DFT results

1. SnSi3O8 in P2/m, +1.5% uniaxial strain along [001], other dimensions held: HSE06@PBE computed smallest direct gap 4.789 eV